Calculated properties

Ir3 V2 (I4/mmm, #139) by DFT (PBEsol) (remark: doubtful: the cell is unstable against strain in DFT) → stiffness matrix element C11 106.0 GPa, stiffness matrix element C12 514.6 GPa, stiffness matrix element C13 227.2 GPa, stiffness matrix element C33 402.5 GPa, stiffness matrix element C44 105.0 GPa
La4 O9 Sc2 (P3m1, #156) by PET-OMAD-S (machine-learned potential) (remark: doubtful: it relaxed to a cell whose proportions differ from the given one's by over 8%) → stiffness matrix element C11 134.6 GPa, stiffness matrix element C12 137.9 GPa, stiffness matrix element C13 100.4 GPa, stiffness matrix element C33 141.1 GPa, stiffness matrix element C44 38.60 GPa
RbCdCl3 (P63/mmc) by DFT (PBEsol) (remark: doubtful: the cell is unstable against strain in DFT) → stiffness matrix element C11 28.42 GPa, stiffness matrix element C12 10.72 GPa, stiffness matrix element C13 6.93 GPa, stiffness matrix element C33 36.10 GPa, stiffness matrix element C44 -5.47 GPa
Ir2Si (P-62m) by PET-OMat-S (machine-learned potential) → stiffness matrix element C11 229.6 GPa, stiffness matrix element C12 352.8 GPa, stiffness matrix element C13 175.4 GPa, stiffness matrix element C33 326.6 GPa, stiffness matrix element C44 105.7 GPa
Ge2 Hf1 Nb2 Ta1 (I4mm, #107) by PET-MAD-S 1.6 (machine-learned potential) → stiffness matrix element C11 181.1 GPa, stiffness matrix element C12 185.3 GPa, stiffness matrix element C13 90.44 GPa, stiffness matrix element C33 342.2 GPa, stiffness matrix element C44 59.77 GPa
CsRbHgGeSe4 (I-4) by PET-OMAD-S (machine-learned potential) (remark: doubtful: the cell is unstable against strain in DFT) → stiffness matrix element C11 38.97 GPa, stiffness matrix element C12 26.75 GPa, stiffness matrix element C13 14.50 GPa, stiffness matrix element C33 20.81 GPa, stiffness matrix element C44 6.46 GPa
Cu4 Ga1 Zr1 (F-43m, #216) by PET-OMat-S (machine-learned potential) → stiffness matrix element C11 124.8 GPa, stiffness matrix element C12 127.5 GPa, stiffness matrix element C44 47.86 GPa, maximum zone-centre vibrational frequency of the computational cell 325.6 cm^-1
RbBa2O6At (R-3) by PET-MAD-S 1.6 (machine-learned potential) → stiffness matrix element C11 96.52 GPa, stiffness matrix element C12 51.20 GPa, stiffness matrix element C13 35.07 GPa, stiffness matrix element C33 83.05 GPa, stiffness matrix element C44 5.85 GPa
Cd1 N2 Si1 (R-3m, #166) by DFT (PBEsol) (remark: doubtful: the cell is unstable against strain in DFT) → stiffness matrix element C11 100.5 GPa, stiffness matrix element C12 53.35 GPa, stiffness matrix element C13 77.12 GPa, stiffness matrix element C33 263.2 GPa, stiffness matrix element C44 -28.16 GPa
Br6 Rb3 Y1 (R-3, #148) by SevenNet-0 (machine-learned potential) → stiffness matrix element C11 17.95 GPa, stiffness matrix element C12 10.72 GPa, stiffness matrix element C13 7.44 GPa, stiffness matrix element C33 21.31 GPa, stiffness matrix element C44 1.38 GPa
As4 B3 Sc1 (P-4m2, #115) by PET-MAD-S 1.6 (machine-learned potential) (remark: doubtful: the cell is unstable against strain in DFT) → stiffness matrix element C11 180.4 GPa, stiffness matrix element C12 34.21 GPa, stiffness matrix element C13 87.28 GPa, stiffness matrix element C33 202.8 GPa, stiffness matrix element C44 -284.2 GPa
ScZrIr2 (Fm-3m) by DFT (PBEsol) (remark: doubtful: the cell is unstable against strain in DFT) → stiffness matrix element C11 147.8 GPa, stiffness matrix element C12 216.0 GPa, stiffness matrix element C44 77.01 GPa
ordered Ga2.5Al0.5NSb2 (P3m1, #156) by PET-OMAD-S (machine-learned potential) → stiffness matrix element C11 -92.28 GPa, stiffness matrix element C12 221.0 GPa, stiffness matrix element C13 39.20 GPa, stiffness matrix element C33 134.5 GPa, stiffness matrix element C44 13.74 GPa
Fe1 Mn3 Ni2 (P4/mmm, #123) by MEAM (force field) (remark: doubtful: it relaxed to a cell whose proportions differ from the given one's by over 8%) → stiffness matrix element C11 118.4 GPa, stiffness matrix element C12 194.8 GPa, stiffness matrix element C13 141.3 GPa, stiffness matrix element C33 193.5 GPa, stiffness matrix element C44 94.89 GPa
Co1 Ni1 Zn2 (P4/mmm, #123) by SevenNet-0 (machine-learned potential) (remark: doubtful: it relaxed to a cell whose proportions differ from the given one's by over 8%) → stiffness matrix element C11 274.6 GPa, stiffness matrix element C12 69.34 GPa, stiffness matrix element C13 158.4 GPa, stiffness matrix element C33 196.1 GPa, stiffness matrix element C44 95.30 GPa
O2 Sb2 Se1 (I4/mmm, #139) by MACE-MPA-0 (machine-learned potential) → stiffness matrix element C11 134.4 GPa, stiffness matrix element C12 86.78 GPa, stiffness matrix element C13 43.64 GPa, stiffness matrix element C33 126.9 GPa, stiffness matrix element C44 -19.29 GPa
Ti2Pt2GeC (R3m) by DFT (PBEsol) (remark: doubtful: the cell is unstable against strain in DFT) → stiffness matrix element C11 244.5 GPa, stiffness matrix element C12 149.7 GPa, stiffness matrix element C13 130.9 GPa, stiffness matrix element C33 271.9 GPa, stiffness matrix element C44 0.04 GPa
Au2 Sb1 Si1 (R3m, #160) by MACE-MPA-0 (machine-learned potential) → stiffness matrix element C11 75.75 GPa, stiffness matrix element C12 74.00 GPa, stiffness matrix element C13 70.03 GPa, stiffness matrix element C33 119.2 GPa, stiffness matrix element C44 -3.43 GPa
Sn2Ge3S2Se3 (R3m) by DFT (PBEsol) (remark: doubtful: it relaxed to a cell whose proportions differ from the given one's by over 8%) → stiffness matrix element C11 104.9 GPa, stiffness matrix element C12 24.29 GPa, stiffness matrix element C13 32.95 GPa, stiffness matrix element C33 56.75 GPa, stiffness matrix element C44 -27.59 GPa
AgBiW2O8 (I-4) by MACE-MPA-0 (machine-learned potential) → stiffness matrix element C11 90.04 GPa, stiffness matrix element C12 81.34 GPa, stiffness matrix element C13 49.01 GPa, stiffness matrix element C33 99.27 GPa, stiffness matrix element C44 3.41 GPa
Ba1 Mg1 Zn2 (Fm-3m, #225) by MACE-MPA-0 (machine-learned potential) → stiffness matrix element C11 43.96 GPa, stiffness matrix element C12 18.14 GPa, stiffness matrix element C44 -3.59 GPa
C3 V2 Zr4 (P31m, #157) by HSE06 hybrid DFT (remark: doubtful: the cell is unstable against strain in DFT) → stiffness matrix element C11 307.9 GPa, stiffness matrix element C12 71.25 GPa, stiffness matrix element C13 55.74 GPa, stiffness matrix element C33 224.9 GPa, stiffness matrix element C44 -253.6 GPa
C1 In2 Sc2 (R-3m, #166) by MACE-MPA-0 (machine-learned potential) (remark: doubtful: the cell is unstable against strain in DFT) → stiffness matrix element C11 125.7 GPa, stiffness matrix element C12 46.52 GPa, stiffness matrix element C13 29.39 GPa, stiffness matrix element C33 172.4 GPa, stiffness matrix element C44 -11.61 GPa
Cu2 La1 O2 Sc1 Te2 (P4mm, #99) by DFT (PBEsol) (remark: doubtful: the cell is unstable against strain in DFT) → stiffness matrix element C11 157.2 GPa, stiffness matrix element C12 47.81 GPa, stiffness matrix element C13 56.44 GPa, stiffness matrix element C33 103.0 GPa, stiffness matrix element C44 -8.12 GPa